Calculated properties

According to HSE06 ΔSCF on r2SCAN geometries, an O atom (neighbours Ga at 1.90 Å (which has 3 O), Ga at 1.94 Å (4 O), Zn at 2.12 Å (3 O), In at 2.27 Å (6 O); 2.58 Å from the defect) at an O vacancy holding two H (charge 0; as two H on metals; the missing O was bonded to 2 Ga and 1 Zn; nearest metals Ga at 1.7 Å, Ga at 1.9 Å, Zn at 2.0 Å, Zn at 3.8 Å and In at 3.9 Å) in amorphous-phase InGaZnO4 (remark: not checked against measurements; a learned potential made the glass) has an O 1s BE shift vs. mean O BE of the defect-free film of 0.64 eV.